DFT results

the gas-phase dissociative ionization e⁻ + Cu(C2H4) → Cu + C2H4⁺ + 2 e⁻
functional: r2SCAN-D4//ωB97X-D3(BJ)
remark: not checked against measurements
minimum energy thermochemically required for the reaction at 0 K: 10.62 eV

gas-phase dissociative ionization e⁻ + InH(NMe3) → InH + NMe3⁺ + 2 e⁻
functional: ωB97M-V//ωB97X-D3(BJ)
remark: not checked against measurements
minimum energy thermochemically required for the reaction at 0 K: 8.24 eV

the gas-phase dissociative electron attachment e⁻ + Ta(O)H2 → TaH2 + O⁻
functional: B2GP-PLYP-D3(BJ)//ωB97X-D3(BJ)
remark: not checked against measurements; a ground state's spin is unsure
minimum energy thermochemically required for the reaction at 0 K: 7.34 eV

gas-phase dissociative electron attachment e⁻ + GeHMe3 → GeMe3⁻ + H
functional: r2SCAN-D4//ωB97X-D3(BJ)
remark: not checked against measurements
minimum energy thermochemically required for the reaction at 0 K: 2.38 eV

dissociative electron attachment to gas-phase AuCl(CO) yielding Cl⁻ and Au(CO)
functional: r2SCAN-D4//ωB97X-D3(BJ)
remark: not checked against measurements
minimum energy thermochemically required for the reaction at 0 K: 1.11 eV

gas-phase dissociative electron attachment e⁻ + ZrCl(OMe)3 → ZrCl(OMe)2⁻ + OCH3
functional: PBE0-D3(BJ)//ωB97X-D3(BJ)
remark: not checked against measurements
minimum energy thermochemically required for the reaction at 0 K: 4.23 eV

the gas-phase dissociative electron attachment e⁻ + SnOI2 → SnI2 + O⁻
functional: r2SCAN-D4//ωB97X-D3(BJ)
remark: not checked against measurements
minimum energy thermochemically required for the reaction at 0 K: 1.23 eV

electron-attachment-induced dissociation of B₂Br₄ gas into the BBr₂⁻ anion and neutral BBr₂, parent molecule: diboron tetrabromide
functional: CCSD(T)//ωB97X-D3(BJ)
remark: not checked against measurements
minimum energy thermochemically required for the reaction at 0 K: 2.60 eV